Computed values

formula & functional & remark & thermodynamic energy threshold E$_{thr}$ at 0 K [eV] \\
\hline
CF$_3$⁺ + B(CF$_3$)$_2$ + 2e⁻ fragmentation channel of gas-phase B(CF$_3$)$_3$ under electron impact & PBE0-D3(BJ)//ωB97X-D3(BJ) & not checked against measurements & 13.19 \\
the gas-phase dissociative electron attachment e⁻ + BH2(NEtMe) → BH(NEtMe)⁻ + H & r²SCAN-D4//ωB97X-D3(BJ) & not checked against measurements & 4.53 \\
the gas-phase dissociative ionization e⁻ + PHF → PH⁺ + F + 2 e⁻ & B2GP-PLYP-D3(BJ)//ωB97X-D3(BJ) & not checked against measurements & 14.70 \\
gas-phase dissociative ionization e⁻ + AlCl3(NHMe2) → AlCl2(NHMe2) + Cl⁺ + 2 e⁻ & ωB97M-V//ωB97X-D3(BJ) & not checked against measurements & 18.50 \\
the gas-phase dissociative electron attachment e⁻ + Ru(CO)5 → Ru(CO)4⁻ + CO & ωB97M-V//ωB97X-D3(BJ) & not checked against measurements & -0.42 \\
CO⁺ + Ni(CO)$_2$(PF$_3$) + 2e⁻ fragmentation channel of gas-phase Ni(CO)$_3$(PF$_3$) under electron impact & r²SCAN-D4//ωB97X-D3(BJ) & not checked against measurements & 15.39 \\
electron-induced dipolar dissociation of gaseous RuH$_2$(CO)$_3$ into H⁻ and RuH(CO)$_3$⁺ & ωB97M-V//ωB97X-D3(BJ) & not checked against measurements & 9.31 \\
the gas-phase ion-pair formation e⁻ + SiMe(OH)2 → SiMe(OH)⁺ + OH⁻ + e⁻ & PBE0-D3(BJ)//ωB97X-D3(BJ) & not checked against measurements & 10.39 \\
gas-phase DEA reaction SiCl$_2$(NH$_2$)$_2$ + e⁻ → SiCl(NH$_2$)$_2$⁻ + Cl & ωB97M-V//ωB97X-D3(BJ) & not checked against measurements & 3.36 \\
the gas-phase dissociative ionization e⁻ + ZrCl2(NMe2) → ZrCl(NMe2) + Cl⁺ + 2 e⁻ & ωB97M-V//ωB97X-D3(BJ) & not checked against measurements; a ground state's spin is unsure & 18.48 \\
the gas-phase dissociative electron attachment e⁻ + PHCl2 → PHCl + Cl⁻ & PBE0-D3(BJ)//ωB97X-D3(BJ) & not checked against measurements & -0.21 \\
the gas-phase dissociative ionization e⁻ + LuF3 → LuF2 + F⁺ + 2 e⁻ & PBE0-D3(BJ)//ωB97X-D3(BJ) & not checked against measurements & 23.69 \\